Task: estimate the r2SCAN on HSE06 geometries result for C on B's site next to a vacancy of N in h-BN in P63/mmc (at the measured lattice, charge +1, spin 1/2, about C2v symmetry, nucleus: B with 3 N at 1.42 to 1.48 Å, 2.42 Å from the atom with the most spin, mean of 2 alike) (remark: in a test radical the isotropic part was over 25% off the all-electron value).
Answer: isotropic component of the boron-11 hyperfine interaction 28.8 MHz and b(¹¹B) (A∥ = a + 2b) 3.25 MHz